Calculated properties

- CsPb(CO3)F (P-6m2), electrons: r2SCAN + SOC Seebeck coefficient at 300 K and a carrier concentration of 1e+18 cm⁻³ -532 μV/K, Seebeck coefficient at 300 K and a carrier concentration of 1e+19 cm⁻³ -336 μV/K, Seebeck coefficient at 300 K and a carrier concentration of 1e+20 cm⁻³ -156 μV/K, Seebeck coefficient at 300 K and a carrier concentration of 1e+21 cm⁻³ -50 μV/K
- AuCs3Ge4 (Pmmn, No. 59), hole carriers: HSE06 + SOC Seebeck coefficient at 300 K and a carrier concentration of 1e+18 cm⁻³ 603 μV/K, Seebeck coefficient at 300 K and a carrier concentration of 1e+19 cm⁻³ 406 μV/K, Seebeck coefficient at 300 K and a carrier concentration of 1e+20 cm⁻³ 213 μV/K, Seebeck coefficient at 300 K and a carrier concentration of 1e+21 cm⁻³ 65 μV/K
- Bi4SiSe7 (P-3m1), electrons: HSE06 + SOC Seebeck coefficient at 300 K and a carrier concentration of 1e+18 cm⁻³ -265 μV/K, Seebeck coefficient at 300 K and a carrier concentration of 1e+19 cm⁻³ -109 μV/K, Seebeck coefficient at 300 K and a carrier concentration of 1e+20 cm⁻³ -37 μV/K
- In2GeS4 (C2/m, No. 12), hole carriers: HSE06 + SOC Seebeck coefficient at 300 K and a carrier concentration of 1e+18 cm⁻³ 533 μV/K, Seebeck coefficient at 300 K and a carrier concentration of 1e+19 cm⁻³ 336 μV/K, Seebeck coefficient at 300 K and a carrier concentration of 1e+20 cm⁻³ 156 μV/K, Seebeck coefficient at 300 K and a carrier concentration of 1e+21 cm⁻³ 44 μV/K
- cesium hypophosphite (Pnma, No. 62), mobile electrons: r2SCAN + SOC Seebeck coefficient at 300 K and a carrier concentration of 1e+18 cm⁻³ -625 μV/K, Seebeck coefficient at 300 K and a carrier concentration of 1e+19 cm⁻³ -427 μV/K, Seebeck coefficient at 300 K and a carrier concentration of 1e+20 cm⁻³ -234 μV/K, Seebeck coefficient at 300 K and a carrier concentration of 1e+21 cm⁻³ -71 μV/K
- Zn2SrO3 (Immm, No. 71), hole carriers: r2SCAN + SOC Seebeck coefficient at 300 K and a carrier concentration of 1e+18 cm⁻³ 652 μV/K, Seebeck coefficient at 300 K and a carrier concentration of 1e+19 cm⁻³ 454 μV/K, Seebeck coefficient at 300 K and a carrier concentration of 1e+20 cm⁻³ 259 μV/K, Seebeck coefficient at 300 K and a carrier concentration of 1e+21 cm⁻³ 85 μV/K
- Ga3PTe3 (Cm, No. 8), hole carriers: HSE06 + SOC Seebeck coefficient at 300 K and a carrier concentration of 1e+18 cm⁻³ 439 μV/K, Seebeck coefficient at 300 K and a carrier concentration of 1e+19 cm⁻³ 250 μV/K, Seebeck coefficient at 300 K and a carrier concentration of 1e+20 cm⁻³ 109 μV/K, Seebeck coefficient at 300 K and a carrier concentration of 1e+21 cm⁻³ 23 μV/K
- In2CuAgTe4 (I-4, No. 82), mobile electrons: HSE06 + SOC Seebeck coefficient at 300 K and a carrier concentration of 1e+18 cm⁻³ -179 μV/K, Seebeck coefficient at 300 K and a carrier concentration of 1e+19 cm⁻³ -59 μV/K, Seebeck coefficient at 300 K and a carrier concentration of 1e+20 cm⁻³ -42 μV/K
- ordered Hf0.5Zr0.5GeO4 (I-4m2, No. 119), hole carriers: r2SCAN + SOC Seebeck coefficient at 300 K and a carrier concentration of 1e+18 cm⁻³ 700 μV/K, Seebeck coefficient at 300 K and a carrier concentration of 1e+19 cm⁻³ 502 μV/K, Seebeck coefficient at 300 K and a carrier concentration of 1e+20 cm⁻³ 310 μV/K, Seebeck coefficient at 300 K and a carrier concentration of 1e+21 cm⁻³ 148 μV/K
- cubic strontium stannate, mobile electrons: r2SCAN + SOC Seebeck coefficient at 300 K and a carrier concentration of 1e+18 cm⁻³ -305 μV/K, Seebeck coefficient at 300 K and a carrier concentration of 1e+19 cm⁻³ -129 μV/K, Seebeck coefficient at 300 K and a carrier concentration of 1e+20 cm⁻³ -33 μV/K
- Rh4GaLiO8 (F-43m, No. 216), hole carriers: r2SCAN + SOC (remark: The undoped crystal's own electrons and holes change the coefficient by 10 μV/K or more up to 10¹⁹ per cm³ at 900 K, and the second set's often at heavier doping and lower temperature too. Those values, of which some even have their sign reversed, hang on the gap, and on giving electrons and holes the same relaxation time. r2SCAN usually makes a gap too narrow. HSE06 gives these bands a gap of 2.67 eV; The holes are so heavy that they may hop rather than move in bands, which the calculation assumes) Seebeck coefficient at 300 K and a carrier concentration of 1e+18 cm⁻³ 770 μV/K, Seebeck coefficient at 300 K and a carrier concentration of 1e+19 cm⁻³ 571 μV/K, Seebeck coefficient at 300 K and a carrier concentration of 1e+20 cm⁻³ 375 μV/K, Seebeck coefficient at 300 K and a carrier concentration of 1e+21 cm⁻³ 195 μV/K
- Al5AgTe8 (P-42m, No. 111), mobile electrons: HSE06 + SOC Seebeck coefficient at 300 K and a carrier concentration of 1e+18 cm⁻³ -493 μV/K, Seebeck coefficient at 300 K and a carrier concentration of 1e+19 cm⁻³ -301 μV/K, Seebeck coefficient at 300 K and a carrier concentration of 1e+20 cm⁻³ -138 μV/K, Seebeck coefficient at 300 K and a carrier concentration of 1e+21 cm⁻³ -46 μV/K
- tetragonal calcium titanate (I4/mcm, No. 140), mobile electrons: r2SCAN + SOC Seebeck coefficient at 300 K and a carrier concentration of 1e+18 cm⁻³ -666 μV/K, Seebeck coefficient at 300 K and a carrier concentration of 1e+19 cm⁻³ -468 μV/K, Seebeck coefficient at 300 K and a carrier concentration of 1e+20 cm⁻³ -270 μV/K, Seebeck coefficient at 300 K and a carrier concentration of 1e+21 cm⁻³ -87 μV/K
- orthorhombic Bi2Se3 (Pnma), electrons: r2SCAN + SOC (remark: The undoped crystal's own electrons and holes change the coefficient by 10 μV/K or more up to 10¹⁹ per cm³ at 900 K, and the second set's often at heavier doping and lower temperature too. Those values hang on the gap, and on giving electrons and holes the same relaxation time. r2SCAN usually makes a gap too narrow. HSE06 gives these bands a gap of 0.99 eV) Seebeck coefficient at 300 K and a carrier concentration of 1e+18 cm⁻³ -492 μV/K, Seebeck coefficient at 300 K and a carrier concentration of 1e+19 cm⁻³ -295 μV/K, Seebeck coefficient at 300 K and a carrier concentration of 1e+20 cm⁻³ -116 μV/K, Seebeck coefficient at 300 K and a carrier concentration of 1e+21 cm⁻³ -34 μV/K
- ordered Mg0.25Cd0.75Te (I-42m, No. 121), hole carriers: r2SCAN + SOC Seebeck coefficient at 300 K and a carrier concentration of 1e+18 cm⁻³ 492 μV/K, Seebeck coefficient at 300 K and a carrier concentration of 1e+19 cm⁻³ 296 μV/K, Seebeck coefficient at 300 K and a carrier concentration of 1e+20 cm⁻³ 124 μV/K, Seebeck coefficient at 300 K and a carrier concentration of 1e+21 cm⁻³ 36 μV/K
- AgLaSrSeS2 (Cmcm, No. 63), mobile electrons: HSE06 + SOC Seebeck coefficient at 300 K and a carrier concentration of 1e+18 cm⁻³ -499 μV/K, Seebeck coefficient at 300 K and a carrier concentration of 1e+19 cm⁻³ -303 μV/K, Seebeck coefficient at 300 K and a carrier concentration of 1e+20 cm⁻³ -125 μV/K, Seebeck coefficient at 300 K and a carrier concentration of 1e+21 cm⁻³ -35 μV/K
- sodalite-type Al6Ca4O12S (I-43m, No. 217), mobile electrons: HSE06 + SOC Seebeck coefficient at 300 K and a carrier concentration of 1e+18 cm⁻³ -389 μV/K, Seebeck coefficient at 300 K and a carrier concentration of 1e+19 cm⁻³ -199 μV/K, Seebeck coefficient at 300 K and a carrier concentration of 1e+20 cm⁻³ -61 μV/K
- ordered Hg0.5Zn0.5Te (P-4m2, No. 115), hole carriers: HSE06 + SOC Seebeck coefficient at 300 K and a carrier concentration of 1e+18 cm⁻³ 339 μV/K, Seebeck coefficient at 300 K and a carrier concentration of 1e+19 cm⁻³ 187 μV/K, Seebeck coefficient at 300 K and a carrier concentration of 1e+20 cm⁻³ 94 μV/K, Seebeck coefficient at 300 K and a carrier concentration of 1e+21 cm⁻³ 25 μV/K
- Zn2YbAs2 (P-3m1, No. 164), mobile electrons: HSE06 + SOC Seebeck coefficient at 300 K and a carrier concentration of 1e+18 cm⁻³ -478 μV/K, Seebeck coefficient at 300 K and a carrier concentration of 1e+19 cm⁻³ -282 μV/K, Seebeck coefficient at 300 K and a carrier concentration of 1e+20 cm⁻³ -108 μV/K, Seebeck coefficient at 300 K and a carrier concentration of 1e+21 cm⁻³ -32 μV/K
- Ir3TbB2 (P6/mmm, No. 191), mobile electrons: r2SCAN + SOC (remark: The undoped crystal's own electrons and holes change the coefficient by 10 μV/K or more up to 10²¹ per cm³ at 300 K, up to 10²¹ at 600 K and up to 10²¹ at 900 K, and the second set's often at heavier doping and lower temperature too. Those values hang on the overlap, and on giving electrons and holes the same relaxation time. r2SCAN can close a real gap. In the DFT code and without spin-orbit coupling, HSE06 gives these bands no gap) Seebeck coefficient at 300 K and a carrier concentration of 1e+18 cm⁻³ -11 μV/K, Seebeck coefficient at 300 K and a carrier concentration of 1e+19 cm⁻³ -11 μV/K, Seebeck coefficient at 300 K and a carrier concentration of 1e+20 cm⁻³ -11 μV/K, Seebeck coefficient at 300 K and a carrier concentration of 1e+21 cm⁻³ -13 μV/K
- SnTiMg2O6 (R3, No. 146), mobile electrons: HSE06 + SOC Seebeck coefficient at 300 K and a carrier concentration of 1e+18 cm⁻³ -640 μV/K, Seebeck coefficient at 300 K and a carrier concentration of 1e+19 cm⁻³ -443 μV/K, Seebeck coefficient at 300 K and a carrier concentration of 1e+20 cm⁻³ -250 μV/K, Seebeck coefficient at 300 K and a carrier concentration of 1e+21 cm⁻³ -93 μV/K
- lithium aluminum selenide (Pna2_1, No. 33), hole carriers: r2SCAN + SOC Seebeck coefficient at 300 K and a carrier concentration of 1e+18 cm⁻³ 516 μV/K, Seebeck coefficient at 300 K and a carrier concentration of 1e+19 cm⁻³ 323 μV/K, Seebeck coefficient at 300 K and a carrier concentration of 1e+20 cm⁻³ 163 μV/K, Seebeck coefficient at 300 K and a carrier concentration of 1e+21 cm⁻³ 61 μV/K
- strontium metatantalate (Pnma, No. 62), hole carriers: HSE06 + SOC (remark: The holes are so heavy that they may hop rather than move in bands, which the calculation assumes) Seebeck coefficient at 300 K and a carrier concentration of 1e+18 cm⁻³ 765 μV/K, Seebeck coefficient at 300 K and a carrier concentration of 1e+19 cm⁻³ 567 μV/K, Seebeck coefficient at 300 K and a carrier concentration of 1e+20 cm⁻³ 370 μV/K, Seebeck coefficient at 300 K and a carrier concentration of 1e+21 cm⁻³ 181 μV/K
- pyrochlore lanthanum zirconate, mobile electrons: HSE06 + SOC Seebeck coefficient at 300 K and a carrier concentration of 1e+18 cm⁻³ -477 μV/K, Seebeck coefficient at 300 K and a carrier concentration of 1e+19 cm⁻³ -282 μV/K, Seebeck coefficient at 300 K and a carrier concentration of 1e+20 cm⁻³ -114 μV/K, Seebeck coefficient at 300 K and a carrier concentration of 1e+21 cm⁻³ -31 μV/K